We ran HSE06 on r2SCAN geometries on a Zn atom (bonded to 5 O; 3.94 Å from the defect) at interstitial H (charge -1; as a hydroxyl; nearest metals Ga at 2.5 Å, Zn at 2.7 Å, In at 3.0 Å, In at 3.2 Å and Zn at 3.6 Å) in a-InGaZnO4 (remark: such values missed their lab check; a learned potential made the glass; metals trap two of the electrons, and in HSE06 such forms are almost never as stable as charge +1; includes a lasting rearrangement of the glass) and found that its ⁶⁷Zn quadrupolar coupling constant C_Q is 22.5 MHz.